DFT results

- CdTe (space group F-43m) doped with 4.5×10²⁰ cm⁻³ Cu occupying 3.12% of the Cd sublattice, periodic dopant array, charge state q = 0, cell fixed to the undoped r2SCAN+rVV10 lattice, no SOC: DFT (r2SCAN) (remark: not checked against measurements) mean energy of the Cu d level in the valence band (above the valence band edge) -0.32 eV, bottom of the Cu d level in the valence band (above the valence band edge) -0.53 eV, top of the Cu d level in the valence band (above the valence band edge) -0.27 eV, filling of the Cu d level in the valence band 100 %, share on Cu of the Cu d level in the valence band 30 %